DFT results

compound & system & method & remark & R(Cu-O) in the transition-state geometry, shorter of the two bonds broken [Å] & TS bond length of the longer of the two Cu–O bonds that are cleaved [Å] & minimum possible magnitude of the imaginary frequency at the saddle point [cm^-1] \\
\hline
bare Rh(111) & reaction Cu(acac)2 → Cu(acac)* + acac* (dissociative adsorption), 0.99 nm² cell & r²SCAN+rVV10 & crowded by its periodic images; r2SCAN+rVV10's magnetism here may be an artefact; the saddle covers only a later part of the step & 2.64 & 4.04 & 52 \\